Calculated properties

| Compound | Symmetry | Method | Result |
|---|---|---|---|
| TlAgBiBr5 | C2/c | r2SCAN+rVV10 | electrons per atom (filled shells, Tl 6s) 2.0; band centre from the valence band top (filled shells, Tl 6s) -3.61 eV; electrons per atom (filled shells, Tl 6p) 0.8; electrons per atom (filled shells, Ag 4d) 9.9; band centre from the valence band top (filled shells, Ag 4d) -2.09 eV; electrons per atom (filled shells, Bi 6s) 2.0 |
| LiGaHfBr6 | #163 | r2SCAN+rVV10 | electrons per atom (filled shells, Ga 4s) 1.9; band centre from the valence band top (filled shells, Ga 4s) -3.14 eV; electrons per atom (filled shells, Ga 4p) 0.9; electrons per atom (filled shells, Hf 5d) 2.5; electrons per atom (filled shells, Br 4p) 5.4; band centre from the valence band top (filled shells, Br 4p) -2.65 eV |
| Nb5Mo4Au | #123 | DFT-r2SCAN | electrons per atom (filled shells, Nb 4d) 4.2; band centre from the Fermi level (filled shells, Nb 4d) -2.22 eV; electrons per atom (filled shells, Mo 4d) 5.3; band centre from the Fermi level (filled shells, Mo 4d) -2.11 eV; electrons per atom (filled shells, Au 5d) 9.5; band centre from the Fermi level (filled shells, Au 5d) -5.42 eV |
| PbV6O11 | #12 | r2SCAN+U | electrons per atom (filled shells, Pb 6s) 1.9; band centre from the Fermi level (filled shells, Pb 6s) -7.73 eV; electrons per atom (filled shells, Pb 6p) 0.9; band centre from the Fermi level (filled shells, Pb 6p) -5.18 eV; electrons per atom (filled shells, V 3d) 3.0; band centre from the Fermi level (filled shells, V 3d) -3.24 eV |
| CaZnAl2 | #63 | DFT-r2SCAN | electrons per atom (filled shells, Zn 3d) 9.9; band centre from the Fermi level (filled shells, Zn 3d) -7.64 eV; electrons per atom (filled shells, Al 3p) 2.8; band centre from the Fermi level (filled shells, Al 3p) -2.62 eV |
| CdSnTeO6 | P321 | DFT-r2SCAN | electrons per atom (filled shells, Te 5s) 0.7; band centre from the valence band top (filled shells, Te 5s) -9.48 eV; electrons per atom (filled shells, Te 5p) 1.2; band centre from the valence band top (filled shells, Te 5p) -5.15 eV; electrons per atom (filled shells, O 2p) 5.1; band centre from the valence band top (filled shells, O 2p) -2.35 eV |
| V2SbO6 | #102 | r2SCAN+U | electrons per atom (filled shells, V 3d) 3.0; band centre from the valence band top (filled shells, V 3d) -3.33 eV; electrons per atom (filled shells, Sb 5s) 0.7; band centre from the valence band top (filled shells, Sb 5s) -9.84 eV; electrons per atom (filled shells, Sb 5p) 1.0; band centre from the valence band top (filled shells, Sb 5p) -6.73 eV |
| HfFe4Ir | #216 | DFT-r2SCAN | electrons per atom (filled shells, Hf 5d) 3.2; band centre from the Fermi level (filled shells, Hf 5d) -2.90 eV; electrons per atom (filled shells, Fe 3d) 6.7; band centre from the Fermi level (filled shells, Fe 3d) -2.72 eV; electrons per atom (filled shells, Ir 5d) 8.0; band centre from the Fermi level (filled shells, Ir 5d) -3.09 eV |
| Ba5Ag2Ga | #140 | DFT-r2SCAN | electrons per atom (filled shells, Ba 5p) 6.0; band centre from the Fermi level (filled shells, Ba 5p) -14.57 eV; electrons per atom (filled shells, Ag 4d) 9.9; band centre from the Fermi level (filled shells, Ag 4d) -5.04 eV; electrons per atom (filled shells, Ga 4s) 1.7; band centre from the Fermi level (filled shells, Ga 4s) -5.43 eV |
| Mn2Zr3Se8 | #12 | r2SCAN+rVV10 | electrons per atom (filled shells, Mn 3d) 5.3; band centre from the valence band top (filled shells, Mn 3d) -2.99 eV; electrons per atom (filled shells, Zr 4d) 2.7; electrons per atom (filled shells, Se 4p) 4.7; band centre from the valence band top (filled shells, Se 4p) -2.75 eV |
| Ba3PdIn | C2/m | DFT-r2SCAN | electrons per atom (filled shells, Ba 5p) 6.0; band centre from the Fermi level (filled shells, Ba 5p) -14.24 eV; electrons per atom (filled shells, Pd 4d) 9.7; band centre from the Fermi level (filled shells, Pd 4d) -2.60 eV; electrons per atom (filled shells, In 5s) 1.7; band centre from the Fermi level (filled shells, In 5s) -4.92 eV |
| BaSrCaBr6 | #163 | r2SCAN+rVV10 | electrons per atom (filled shells, Ba 5p) 6.0; band centre from the valence band top (filled shells, Ba 5p) -11.12 eV; electrons per atom (filled shells, Br 4p) 5.8; band centre from the valence band top (filled shells, Br 4p) -0.99 eV |
| C12H12CdN4O5S | #2 | r2SCAN+rVV10 | electrons per atom (filled shells, Cd 4d) 10; band centre from the valence band top (filled shells, Cd 4d) -6.21 eV; electrons per atom (filled shells, C 2p) 2.6; band centre from the valence band top (filled shells, C 2p) -4.78 eV; electrons per atom (filled shells, O 2p) 4.8; band centre from the valence band top (filled shells, O 2p) -3.26 eV |
| C12H9BBr6MoN4O2 | #2 | r2SCAN+rVV10 | electrons per atom (filled shells, Br 4p) 4.9; band centre from the valence band top (filled shells, Br 4p) -3.34 eV |
| MgNiPt2 | #65 | DFT-r2SCAN | electrons per atom (filled shells, Ni 3d) 8.7; band centre from the Fermi level (filled shells, Ni 3d) -1.80 eV; electrons per atom (filled shells, Pt 5d) 9.2; band centre from the Fermi level (filled shells, Pt 5d) -3.43 eV |
| Sc6PSe2S3 | #12 | DFT-r2SCAN | electrons per atom (filled shells, Sc 3d) 1.9; band centre from the Fermi level (filled shells, Sc 3d) -3.44 eV; electrons per atom (filled shells, P 3p) 4.0; band centre from the Fermi level (filled shells, P 3p) -3.78 eV; electrons per atom (filled shells, Se 4p) 4.8; band centre from the Fermi level (filled shells, Se 4p) -4.93 eV |